{"formula": "LiZn₂ScSe₄", "sg": "I4̄2m", "xc": "SCAN", "remark": "doubtful: it includes the strain energy of another functional's geometry", "ΔEf [eV per atom]": -1.18}
{"formula": "CrCu₃Te₄", "sg": "P4̄3m", "xc": "DFT-HSE06", "ΔEf [eV per atom]": -0.15}
{"formula": "MgLaGa2", "sg": "P4/mmm", "xc": "optB88-vdW", "ΔEf [eV per atom]": -0.41}
{"formula": "Sc2GaAl3P6", "sg": "P31m", "xc": "PET-OMat-S+D3(BJ) (machine-learned potential)", "ΔEf [eV per atom]": -0.60}
{"formula": "ScNaTe₂", "sg": "P4̄2₁m", "xc": "DFT (LDA)", "ΔEf [eV per atom]": -1.10}
{"formula": "RbNaTa₂O₆", "sg": "Fm3̄m", "xc": "DFT (LDA)", "ΔEf [eV per atom]": -3.04}
{"formula": "InGa₃PAs₃", "sg": "Pmm2", "xc": "vdW-DF3-opt1", "ΔEf [eV per atom]": -0.28}
{"formula": "Ba₂AgCuAs₂", "sg": "P6̄m2", "xc": "PBEsol+D3(BJ)", "ΔEf [eV per atom]": -0.78}
{"formula": "Hf₂ZrCo₃Zn₃In₃", "sg": "Imm2", "xc": "DFT-PBEsol", "ΔEf [eV per atom]": -0.20}
{"formula": "Sn₂GeSi", "sg": "P3m1", "xc": "OFR2", "remark": "doubtful: it includes the strain energy of another functional's geometry", "ΔEf [eV per atom]": 0.13}
{"formula": "HfMoPtS6", "sg": "P3m1", "xc": "r2SCAN+rVV10", "ΔEf [eV per atom]": -1.00}
{"formula": "TiMo2S5Se", "sg": "P3m1", "xc": "r2SCAN+D3(BJ)", "ΔEf [eV per atom]": -1.12}